{"formula": "H adsorbed on Al-terminated NiAl(111) (CsCl structure, one adatom per cell)", "case": "surface area per cell: 128 Å²", "xc": "LAK + Boltzmann transport", "remark": "the same calculation in r2SCAN missed its lab check on pure metals", "drift-momentum loss fraction 1 − p on electron scattering (specular = 0)": 0.761, "Δρ·d per surface, thick-film limit [μΩ cm nm]": 12.07, "per-defect diffuse scattering cross section [Å²]": -2.2, "defect contribution to resistivity times film thickness, relative to the clean surface and normalized to 1 defect/nm² [μΩ cm nm]": -0.34}